We ran MACE-MPA-0 (machine-learned potential) on HfSi3C2Ge2 (Cm, no. 8) and found that its frequency of the lowest Γ-point optical mode (negative values denote imaginary frequencies) is 65.55 1/cm. We ran PBE+D3 on cubic cesium lead trifluoride (Pm-3m, no. 221) (biaxially strained by +1.5% in the (001) plane, cell otherwise fixed) (remark: doubtful) and found that its frequency of the lowest Γ-point optical mode (negative values denote imaginary frequencies) is 22.90 1/cm. When K2PtCl6-type rubidium hafnium chloride is calculated with PBEsol, the frequency of the lowest Γ-point optical mode (negative values denote imaginary frequencies) is 20.33 1/cm. We ran PBEsol on calcium sulphate (CaSO4) (F-43m, no. 216) (+0.5% uniaxial strain parallel to [001]) (remark: doubtful: differences from other cells or methods may come from unequal k-meshes, smearings or other settings) and found that its frequency of the lowest Γ-point optical mode (negative values denote imaginary frequencies) is -32.08 1/cm. When hcp lanthanum is calculated with PBEsol, the frequency of the lowest Γ-point optical mode (negative values denote imaginary frequencies) is 32.61 1/cm. We ran PET-OMat-S (machine-learned potential) on a 2D sheet of Nb4S3O5 and found that its frequency of the lowest Γ-point optical mode (negative values denote imaginary frequencies) is 108.2 1/cm. We ran PBE on a sheet of GaAs and found that its frequency of the lowest Γ-point optical mode (negative values denote imaginary frequencies) is -110.3 1/cm. We ran PBE on SnCSi6 (R3m, no. 160) and found that its frequency of the lowest Γ-point optical mode (negative values denote imaginary frequencies) is 100.9 1/cm.